Computed values

[RPBE//rev-vdW-DF2] reaction Co(CH3CH(CH3)NC(CH2)NCH(CH3)CH3)(iPr-amd)* → Co(iPr-amd)* + CH3CH(CH3)NC(CH2)NCH(CH3)CH3* on Si-terminated CoSi2(111), iPr-amd: N,N'-diisopropylacetamidinate (remark: this method puts whole depositions too far uphill): reaction energy (each species adsorbed separately) = -2.23 eV
[r2SCAN+rVV10] wurtzite GaN with B on 4.17% of the cation sites, (0001) film at +3% biaxial strain, one quasi-random Ga46B2N48 cell, single domain (remark: not checked against measurements): elastic constant C11 = 316 GPa, elastic constant C12 = 92 GPa, elastic constant C13 = 88 GPa, elastic constant C33 = 354 GPa, elastic constant C44 = 103 GPa
[ωB97M-V/SMD//B3LYP-D4] cleavage of the Si–O bond by HF in water for the Si(OH)₃-OSiH₃ cluster model of SiO₂, explicit solvation by 3 further H2O, 1 mol dm⁻³ etchant, by an associative mechanism (remark: this method missed its lab check): electronic energy of the product complex relative to the separated reactants = -50.3 kJ/mol
[r²SCAN] single F atom inserted into amorphous Ti₄₂Si₈N₅₀, 2.03, 2.10 and 2.36 Å from nearby titanium atoms, at one cell's lowest-energy site (remark: a most stable site has a host atom moved to another place, and a lower one may have been missed; a learned potential made the glass): vibrational frequency of F in the fixed host (lowest of three modes) = 211 cm⁻¹, vibrational frequency of F in the fixed host (middle of three modes) = 307 cm⁻¹, vibrational frequency of F in the fixed host (highest of three modes) = 366 cm⁻¹
[ωB97X-D3(BJ)] homogeneous gas-phase protolytic reaction between NbCl₅ and H₂O₂ producing Nb(OOH)Cl₄ and HCl: Nb-O distance (new bond in the first product) = 1.95 Å, Nb-O Mayer bond order (new bond in the first product) = 1.31, Hirshfeld charge on the Nb in the first product = 0.75 e, H-Cl distance (new bond in the second product) = 1.28 Å, H-Cl Mayer bond order (new bond in the second product) = 0.99
[r²SCAN] cubic NiAl in Pm-3m, [100] tensile test at a constant confining pressure of 8 GPa, other stresses relaxed, stress and strain measured from the hydrostatically compressed state (remark: past the first instability in r2SCAN): distance between the Ni-Ni neighbours that the load stretches most (at 70% tensile strain) = 4.797 Å
[r²SCAN] a-InGaZnO₄ model prepared by cooling at 3 K/ps, O atom (bonded to 1 In, 1 Ga and 2 Zn; 3.37 Å from the defect) at an O vacancy (charge 0; the missing O was bonded to 1 In, 1 Ga and 2 Zn; nearest metals Zn at 1.7 Å, Ga at 1.8 Å, Zn at 2.3 Å, In at 2.4 Å and Zn at 2.9 Å) (remark: not checked against measurements; a learned potential made the glass; with the core hole its sign may differ): initial-state O 1s binding-energy shift (relative to its element's mean in the defect-free film) = 0.46 eV, initial-state O 1s binding-energy shift (relative to the same atom without the defect) = -0.01 eV
[rev-vdW-DF2] Ir(C₂H₄)/Ir(211): net Bader charge on the adsorbate = 0.09 e, work function change on adsorption (one adsorbate per 1.09 nm²) = -0.51 eV, highest harmonic wavenumber of the adsorbate = 3107 cm-1
[rev-vdW-DF2] 4-layer MoSe₂ slab with stacking order AbA BcB CaC AbA, stacking listed bottom to top, anions in uppercase, under an out-of-plane electric field D/ε0, positive pointing up, fixed atomic positions, step = top minus bottom vacuum potential, excluding the drop of the applied field itself (remark: not checked against measurements): electrostatic potential step at 2 V/nm = 4399.4 mV
[LAK on r2SCAN geometries] amorphous In-Ga-Zn-O (In:Ga:Zn = 1:3:2), Ga atom (neighbours O at 1.83, 1.86, 1.88 and 1.93 Å; nearest metal Zn at 2.79 Å; 3.61 Å from the defect) at interstitial H (charge 0; as H on metal; nearest metals Zn at 1.7 Å, Ga at 2.8 Å, Ga at 2.8 Å, Zn at 3.0 Å and Zn at 3.1 Å) (remark: a learned potential made the glass; the structure isn't a minimum in HSE06; this form is never the stable one in HSE06): net s spin on the atom (in its PAW sphere) = -0.002 electrons, net p spin on the atom (in its PAW sphere) = -0.002 electrons, net d spin on the atom (in its PAW sphere) = 0.001 electrons
[r2SCAN+rVV10//rev-vdW-DF2] atomic Ti adlayer on Si-terminated C49-TiSi₂(021) (a < c < b), simulation cell of 1.36 nm² in the surface plane (remark: not checked against measurements; the surface itself rearranges): mean formation energy per adsorbate (5.2 per nm², against Ti(s)) = -0.27 eV
[HSE06 ΔSCF on r2SCAN geometries] amorphous In-Ga-Zn-O (In:Ga:Zn = 4:2:3), Ga atom (neighbours O at 1.81, 1.84, 1.85 and 1.93 Å; nearest metal Ga at 3.15 Å; 3.72 Å from the defect) at interstitial H (charge +1; as a hydroxyl; nearest metals Ga at 2.3 Å, Zn at 2.4 Å, Ga at 2.8 Å, In at 3.1 Å and Zn at 3.2 Å) (remark: not checked against measurements; a learned potential made the glass; without the cell's charged background, about 0.2 eV higher per unit of positive charge): core-level Ga 2p binding-energy shift (relative to its element's mean in the defect-free film) = 0.37 eV